We ran rev-vdW-DF2 on the cleavage reaction H2O2(a) → 2 OH(a) on the PF3-covered Rh(111) facet (3.0 PF3 per square nanometre) (cell cross-section 1.01 nm^2) and found that its O···O distance in the TS, breaking bond is 1.56 Å, its magnitude of the imaginary vibrational wavenumber at the saddle point, slab kept rigid is 313 1/cm, its transition-state net Bader charge of the adsorbate is -0.03 e and its ZPE(TS) − ZPE(reactant state) is -0.03 eV.